SiCl2F3I (Cmce)
functional: PET-MAD-S 1.6+D3(BJ) (machine-learned potential)
remark: without LO-TO splitting
ω_max(Γ): 1015 cm⁻¹

ScZr4TiSn4 (P4/m)
functional: PET-OMat-S (machine-learned potential)
remark: without LO-TO splitting
ω_max(Γ): 242 cm⁻¹

AgPS2 (P4mm)
functional: DFT (r2SCAN)
remark: without LO-TO splitting
ω_max(Γ): 515 cm⁻¹

Zr6PtSn (Pm-3)
functional: DFT-PBEsol
remark: without LO-TO splitting
ω_max(Γ): 252 cm⁻¹